Computed values

We ran PBEsol on a cluster of 5 Zn atoms on the bare InP(110) surface (lowest form found, unreacted with the surface) (remark: the same calculation in r2SCAN+rVV10 missed its lab check; the intact adatom is only metastable; the flat form isn't level) and found that its energy gain per atom on clustering of isolated adatoms (positive if clustering is favorable) is 0.06 eV and its energy to remove one atom from the cluster as an isolated adatom is 0.23 eV. When a 2-atom Co cluster on clean TiSi₂(001) in the C54 structure (lowest form found, including any reaction with the surface) is calculated with RPBE (remark: the same calculation in r2SCAN+rVV10 missed its lab check; may include a change of the surface itself; it reacts with the surface, and a lower structure may well be missing; the thin slab distorts; the surface is metastable, as it has a lower form), the energy gain per atom on clustering of isolated adatoms (positive if clustering is favorable) is 0.11 eV, the E_f/atom, referenced to the bulk metal is -0.42 eV and the per-atom atomization energy of the supported cluster, to free atoms and the bare surface is 4.77 eV. When Sn_2 on ML 1T-SnS₂ (lowest form found, unreacted with the surface) is calculated with PBEsol (remark: the same calculation in r2SCAN+rVV10 missed its lab check), the energy gain per atom on clustering of isolated adatoms (positive if clustering is favorable) is -0.08 eV and the energy to remove one atom from the cluster as an isolated adatom is -0.17 eV. When Mg6/Ir(111) (lowest form found, unreacted with the surface) is calculated with RPBE (remark: the same calculation in r2SCAN+rVV10 missed its lab check), the energy gain per atom on clustering of isolated adatoms (positive if clustering is favorable) is -0.09 eV, the energy to remove one atom from the cluster as an isolated adatom is -0.13 eV, the E_f/atom, referenced to the bulk metal is -0.76 eV, the per-atom atomization energy of the supported cluster, to free atoms and the bare surface is 2.10 eV, the splitting energy into 4-atom + 2-atom adsorbed clusters is -0.08 eV and the splitting energy into 3-atom + 3-atom adsorbed clusters is -0.31 eV. When a 6-atom Fe cluster on α-cristobalite SiO2(101) with 2.4 OSiMe3 and 2.4 OH per nm² (lowest form found, unreacted with the surface) is calculated with HSE06+D3(BJ)//r2SCAN+rVV10 (remark: the same calculation in r2SCAN+rVV10 missed its lab check; may include a change of the surface itself; an atom lies within the surface; includes the cost of raising sunken adatoms to the surface; rests on an intact structure that is metastable against reacting with the surface), the energy gain per atom on clustering of isolated adatoms (positive if clustering is favorable) is 1.23 eV. We ran PBEsol on a supported 2-atom Co cluster on hydroxylated m-HfO₂(1̄11) bearing 2.3 terminal and 2.3 bridging OH groups per square nanometre (lowest form found, unreacted with the surface) (remark: the same calculation in r2SCAN+rVV10 missed its lab check) and found that its energy gain per atom on clustering of isolated adatoms (positive if clustering is favorable) is 0.26 eV, its energy to remove one atom from the cluster as an isolated adatom is 0.53 eV, its E_f/atom, referenced to the bulk metal is 2.68 eV and its per-atom atomization energy of the supported cluster, to free atoms and the bare surface is 3.14 eV. We ran HSE06+D3(BJ)//r2SCAN+rVV10 on a 2-atom Rh cluster on bare Ge(100), with buckled dimers (p(2×2)) (lowest form found, including any reaction with the surface) (remark: the same calculation in r2SCAN+rVV10 missed its lab check; an atom lies within the surface; the lowest form lies wholly beneath the top layer; it reacts with the surface, and a lower structure may well be missing) and found that its energy gain per atom on clustering of isolated adatoms (positive if clustering is favorable) is -0.21 eV. When a 2-atom Re cluster on bare MgO(100) (lowest form found, unreacted with the surface) is calculated with r2SCAN+rVV10 (remark: this method missed its lab check), the energy gain per atom on clustering of isolated adatoms (positive if clustering is favorable) is 1.68 eV, the energy to remove one atom from the cluster as an isolated adatom is 3.37 eV, the E_f/atom, referenced to the bulk metal is 5.13 eV and the per-atom atomization energy of the supported cluster, to free atoms and the bare surface is 2.83 eV. When Pd_2/CH₃–Si(111) (one CH₃ on each top-layer Si atom) (lowest form found, unreacted with the surface) is calculated with r2SCAN+rVV10 (remark: this method missed its lab check; may include a change of the surface itself; an atom lies within the surface; the lowest form lies wholly beneath the top layer; a much lower form may have been missed; rests on an intact structure that is metastable against reacting with the surface; a lower structure may have been missed; the heaped form may be barely stable, or a saddle; the flat form isn't level), the energy gain per atom on clustering of isolated adatoms (positive if clustering is favorable) is 0.06 eV and the energy to remove one atom from the cluster as an isolated adatom is 0.11 eV. When Ni_6 on ML 1T-PtSe₂ (lowest form found, unreacted with the surface) is calculated with r2SCAN+rVV10 (remark: this method missed its lab check; a larger cell may hold a lower, longer shape; rests on an intact structure that is metastable against reacting with the surface), the energy gain per atom on clustering of isolated adatoms (positive if clustering is favorable) is 0.46 eV, the energy to remove one atom from the cluster as an isolated adatom is 1.01 eV, the E_f/atom, referenced to the bulk metal is 1.68 eV, the per-atom atomization energy of the supported cluster, to free atoms and the bare surface is 3.17 eV, the splitting energy into 4-atom + 2-atom adsorbed clusters is 1.42 eV and the splitting energy into 3-atom + 3-atom adsorbed clusters is 1.56 eV. When a cluster of 3 Ti atoms on a MoTe₂ monolayer (lowest form found, unreacted with the surface) is calculated with PBEsol (remark: the same calculation in r2SCAN+rVV10 missed its lab check; a cluster changed between flat and heaped in this method), the energy gain per atom on clustering of isolated adatoms (positive if clustering is favorable) is 1.31 eV, the energy to remove one atom from the cluster as an isolated adatom is 2.80 eV, the E_f/atom, referenced to the bulk metal is 2.14 eV and the per-atom atomization energy of the supported cluster, to free atoms and the bare surface is 3.69 eV. We ran RPBE on a 4-atom Mg cluster on Ru(0001), with a full layer of H in fcc hollows (lowest form found, unreacted with the surface) (remark: the same calculation in r2SCAN+rVV10 missed its lab check) and found that its energy gain per atom on clustering of isolated adatoms (positive if clustering is favorable) is 0.23 eV, its energy to remove one atom from the cluster as an isolated adatom is 0.09 eV, its E_f/atom, referenced to the bulk metal is 0.22 eV, its per-atom atomization energy of the supported cluster, to free atoms and the bare surface is 1.12 eV and its splitting energy into 2-atom + 2-atom adsorbed clusters is 0.27 eV. When a 2-atom Ru cluster on bare GaAs(110) (lowest form found, including any reaction with the surface) is calculated with HSE06+D3(BJ)//r2SCAN+rVV10 (remark: the same calculation in r2SCAN+rVV10 missed its lab check; an atom lies within the surface; it reacts with the surface, and a lower structure may well be missing), the energy gain per atom on clustering of isolated adatoms (positive if clustering is favorable) is 0.74 eV. We ran HSE06+D3(BJ)//r2SCAN+rVV10 on Fe_6 on clean rutile TiO₂(110) (lowest form found, unreacted with the surface) (remark: the same calculation in r2SCAN+rVV10 missed its lab check; the program warned about an electronic state; depends on the slab's thickness) and found that its energy gain per atom on clustering of isolated adatoms (positive if clustering is favorable) is 0.39 eV, its per-atom atomization energy of the supported cluster, to free atoms and the bare surface is 2.45 eV and its splitting energy into 4-atom + 2-atom adsorbed clusters is 0.30 eV. We ran r2SCAN+rVV10 on a 6-atom Al cluster on bare CoSi2(111), ending in a Si-Co-Si trilayer (lowest form found, unreacted with the surface) (remark: this method missed its lab check; a larger cell may hold a lower, longer shape) and found that its energy gain per atom on clustering of isolated adatoms (positive if clustering is favorable) is -0.66 eV, its energy to remove one atom from the cluster as an isolated adatom is -0.59 eV, its E_f/atom, referenced to the bulk metal is -0.37 eV, its per-atom atomization energy of the supported cluster, to free atoms and the bare surface is 4.11 eV, its splitting energy into 4-atom + 2-atom adsorbed clusters is -0.53 eV and its splitting energy into 3-atom + 3-atom adsorbed clusters is -0.30 eV. We ran RPBE on a 3-atom Ru cluster on TiN(111), with a full layer of NH in the places of the next N (lowest form found, unreacted with the surface) (remark: the same calculation in r2SCAN+rVV10 missed its lab check; a much lower form counts as reacted only by a slightly stretched bond; the intact adatom is only metastable; rests on an intact structure that is metastable against reacting with the surface; an idealized termination) and found that its energy gain per atom on clustering of isolated adatoms (positive if clustering is favorable) is 0.37 eV and its energy to remove one atom from the cluster as an isolated adatom is 1.17 eV. When Fe_5/β-Si₃N₄(101̄0) with surface NH₂ and NH densities of 4.5 and 4.5 nm⁻², respectively (lowest form found, unreacted with the surface) is calculated with rev-vdW-DF2 (remark: the same calculation in r2SCAN+rVV10 missed its lab check; may include a change of the surface itself; rests on an intact structure that is metastable against reacting with the surface; a cluster changed between flat and heaped in this method; the flat form isn't level), the energy gain per atom on clustering of isolated adatoms (positive if clustering is favorable) is 1.94 eV and the splitting energy into 3-atom + 2-atom adsorbed clusters is 3.64 eV. When a cluster of 5 Al atoms on the bare RuAl(110) surface (lowest form found, unreacted with the surface) is calculated with PBEsol (remark: the same calculation in r2SCAN+rVV10 missed its lab check; a larger cell may hold a lower, longer shape), the energy gain per atom on clustering of isolated adatoms (positive if clustering is favorable) is -0.03 eV, the energy to remove one atom from the cluster as an isolated adatom is 0.09 eV, the E_f/atom, referenced to the bulk metal is -0.74 eV, the per-atom atomization energy of the supported cluster, to free atoms and the bare surface is 4.55 eV and the splitting energy into 3-atom + 2-atom adsorbed clusters is -0.21 eV. When Zn_4 on ML 1T-HfS₂ (lowest form found, unreacted with the surface) is calculated with PBEsol (remark: the same calculation in r2SCAN+rVV10 missed its lab check), the energy gain per atom on clustering of isolated adatoms (positive if clustering is favorable) is 0.56 eV, the energy to remove one atom from the cluster as an isolated adatom is 0.55 eV, the E_f/atom, referenced to the bulk metal is 0.78 eV, the per-atom atomization energy of the supported cluster, to free atoms and the bare surface is 0.80 eV and the splitting energy into 2-atom + 2-atom adsorbed clusters is 1.20 eV. We ran r2SCAN+rVV10 on Ta4/Rh(111) (lowest form found, unreacted with the surface) (remark: this method missed its lab check; the slab's magnetism may be an artefact) and found that its energy gain per atom on clustering of isolated adatoms (positive if clustering is favorable) is -0.24 eV, its energy to remove one atom from the cluster as an isolated adatom is -0.09 eV, its E_f/atom, referenced to the bulk metal is 0.46 eV, its per-atom atomization energy of the supported cluster, to free atoms and the bare surface is 7.85 eV and its splitting energy into 2-atom + 2-atom adsorbed clusters is -0.10 eV. We ran r2SCAN+rVV10 on a 6-atom Re cluster on Cu(111) (lowest form found, unreacted with the surface) (remark: this method missed its lab check; a larger cell may hold a lower, longer shape) and found that its energy gain per atom on clustering of isolated adatoms (positive if clustering is favorable) is 2.46 eV, its energy to remove one atom from the cluster as an isolated adatom is 3.27 eV, its E_f/atom, referenced to the bulk metal is 2.37 eV, its per-atom atomization energy of the supported cluster, to free atoms and the bare surface is 5.59 eV, its splitting energy into 4-atom + 2-atom adsorbed clusters is 3.34 eV and its splitting energy into 3-atom + 3-atom adsorbed clusters is 3.83 eV. When Re4/Co(0001) (lowest form found, unreacted with the surface) is calculated with r2SCAN+rVV10 (remark: this method missed its lab check; the program warned about an electronic state), the energy gain per atom on clustering of isolated adatoms (positive if clustering is favorable) is 1.63 eV, the energy to remove one atom from the cluster as an isolated adatom is 2.63 eV, the E_f/atom, referenced to the bulk metal is 2.02 eV, the per-atom atomization energy of the supported cluster, to free atoms and the bare surface is 5.94 eV and the splitting energy into 2-atom + 2-atom adsorbed clusters is 3.30 eV. We ran PBEsol on the m-WO₃(001)-supported Rh_3 cluster (bare support) (lowest form found, unreacted with the surface) (remark: the same calculation in r2SCAN+rVV10 missed its lab check; the flat form isn't level) and found that its energy gain per atom on clustering of isolated adatoms (positive if clustering is favorable) is 0.34 eV, its E_f/atom, referenced to the bulk metal is 2.42 eV and its per-atom atomization energy of the supported cluster, to free atoms and the bare surface is 4.26 eV. When a 6-atom niobium cluster on the bare (001) face of β-Mo₂N (lowest form found, unreacted with the surface) is calculated with PBEsol (remark: the same calculation in r2SCAN+rVV10 missed its lab check; rests on an intact structure that is metastable against reacting with the surface), the energy gain per atom on clustering of isolated adatoms (positive if clustering is favorable) is 0.80 eV, the energy to remove one atom from the cluster as an isolated adatom is 1.12 eV, the E_f/atom, referenced to the bulk metal is 0.82 eV, the splitting energy into 4-atom + 2-atom adsorbed clusters is 1.37 eV and the splitting energy into 3-atom + 3-atom adsorbed clusters is 2.16 eV.